DFT results

trigonal V₂Mn in P-3m1, trigonal, (0001) surface plane, 13.0 Å slab; SevenNet-l3i5 (machine-learned potential); surface energy per unit area: 3.0 J/m²
hexagonal NbMoN₂ in P-6m2, hexagonal, (11-20) surface plane, 8.8 Å slab; PW91; work function φ: 3.9 eV
BaPtSb in P-6m2, neutral Sb vacancy, 24-atom cell, from the pure elements; PBEsol; formation enthalpy: 3.0 eV
InNbO4 in P2/c, (001) surface, 10.4 Å film; PW91 (remark: doubtful: it includes the strain energy of another functional's geometry); surface energy per unit area: 1.2 J/m²
SnGeSe4 in I-4; PBE+D3(BJ); volume per atom: 28 A^3/atom
PtCoO2 in R-3m, (11-20) surface, 4.2 Å film; MACE-MPA-0 (machine-learned potential); surface energy per unit area: 1.0 J/m²
TiS in P63/mmc, (10-10) surface, 8.5 Å film; PBE; work function φ: 3.9 eV
PdPtTe2 in P-3m1; PET-OMAD-S (machine-learned potential); compression modulus: 115 GPa
orthorhombic Ge₅Si in Imm2, orthorhombic, (010) surface plane, H-terminated 18.1 Å slab; HSE06@PBE; theoretical lowest direct band-gap energy E_dir: 1.420 eV
rhombohedral ordered In₀.₈Al₀.₂P₀.₆As₀.₄ in R3m, rhombohedral, (11-20) surface plane, 6.2 Å slab; PBE; valence band maximum below the vacuum level: 5.0 eV
orthorhombic ordered Mg₀.₅Hg₀.₅F₂ in Cmmm, orthorhombic, neutral Liᵢ, -0.8% biaxial strain in the (100) plane ({110} in the parent tetragonal cell), 24-atom supercell; PBE; theoretical largest energy gap near the Fermi level: 2.006 eV; theoretical energy of the lowest unoccupied state relative to the highest occupied state: 0.000 eV
orthorhombic ordered Hf₀.₅Ti₀.₅GeSi in F222, orthorhombic, neutral Cᵢ, 36-atom supercell; r2SCAN; largest host-atom relaxation distance: 0.305 Å
monoclinic Si₆Ge₅C in Cm, monoclinic; r2SCAN; a: 6.526 Å; b-axis lattice constant: 11.34 Å; lattice parameter c: 6.523 Å
monoclinic WReS₄ in Cm, monoclinic; PBEsol; electronic density of states near the Fermi level (within about 0.2 eV): 0.423 states/eV per atom
Fe3Al in Fm-3m, (110) surface, 4.1 Å film; PBE; net magnetization: 1.7 μ_B/atom
HfZr2TiO8 in I-4, Sb substituting for Ti, 1 in 4; r2SCAN; net μ_spin per cell: 0.999 Bohr magnetons; maximum local spin moment: 0.253 Bohr magnetons